DFT results

DFT (PBEsol) run on In2Ga5PAs6 (R3m), neutral In vacancy (site 2 of 2), 42-atom cell (remark: doubtful: it relaxed to a cell whose proportions differ from the given one's by over 8%) finished: total spin magnetic moment of the cell = 0.536 μB, largest on-site spin moment = 0.083 μB
DFT-LDA run on In2Al2AsSb3 (P-4m2), neutral Sb-on-In antisite, 32-atom cell (remark: doubtful) finished: total spin magnetic moment of the cell = 0.224 μB, largest on-site spin moment = 0.019 μB
rVV10 run on Ga8Te3Se4S (#1), As_Se (site 3 of 4), site fraction 1/8 (remark: doubtful: the moment doesn't fit the electron count, so bands are partly filled on this k-mesh) finished: total spin magnetic moment of the cell = 0.526 μB, largest on-site spin moment = 0.036 μB
HISS run on Ti2CrTa3C6 (#2), Si_C (next to 2 Cr, 3 Ta and 1 Ti), site fraction 1/12 finished: total spin magnetic moment of the cell = 2.069 μB, largest on-site spin moment = 1.528 μB
r2SCAN meta-GGA run on layered antiperovskite Li7O2Br3 (I4/mmm), neutral Br vacancy (12-fold site), 24-atom cell finished: total spin magnetic moment of the cell = 1 μB, largest on-site spin moment = 0.034 μB
DFT (PBEsol) run on Sc2InGaO6 (R3), neutral In vacancy, 40-atom cell finished: total spin magnetic moment of the cell = 2.998 μB, largest on-site spin moment = 0.414 μB
r2SCAN meta-GGA run on InVO4-I, Ge_O (site 4 of 5), site fraction 1/16 finished: total spin magnetic moment of the cell = 2 μB
OFR2 run on In3Ga5P7As (#25), neutral In_P (site 1 of 7), supercell size: 32 atoms (remark: doubtful) finished: total spin magnetic moment of the cell = 0.222 μB, largest on-site spin moment = 0.038 μB
MS0 run on Li3IrO4 (P-1), K substituting for Li (site 1 of 2), 1 in 18 finished: total spin magnetic moment of the cell = 0.000 μB, largest on-site spin moment = 1.135 μB
r2SCAN+rVV10 run on BaLa2O4 (#227), Rb_Ba, site fraction 1/4 (remark: doubtful: the moment doesn't fit the electron count, so bands are partly filled on this k-mesh) finished: total spin magnetic moment of the cell = 0.830 μB, largest on-site spin moment = 0.105 μB
r2SCAN meta-GGA run on Zn4P6N12Se (#217), neutral Se_P, supercell size: 46 atoms finished: total spin magnetic moment of the cell = 1 μB, largest on-site spin moment = 0.146 μB
DFT (PBEsol) run on 3R beta-CuCNS, copper-site vanadium, x_V = 25% finished: total spin magnetic moment of the cell = 4 μB, largest on-site spin moment = 2.154 μB
r2SCAN+D3(BJ)-ATM run on Sr2ZnO2I2 (#12), S_I, site fraction 1/12 finished: total spin magnetic moment of the cell = 1 μB, largest on-site spin moment = 0.508 μB
r2SCAN meta-GGA run on K2YSbS4 (#10), neutral Cu_i, supercell size: 32 atoms finished: total spin magnetic moment of the cell = 1 μB, largest on-site spin moment = 0.204 μB
LC-ωPBE run on In4Al3N7 (#119), Pb_In (site 1 of 2), x_Pb = 25% (remark: doubtful) finished: total spin magnetic moment of the cell = 0.250 μB, largest on-site spin moment = 0.102 μB
DFT (PBEsol) run on kesterite Cu2ZnGeS4 (#82), Pt_Zn, site fraction 1/5 (remark: doubtful) finished: total spin magnetic moment of the cell = 0.266 μB, largest on-site spin moment = 0.068 μB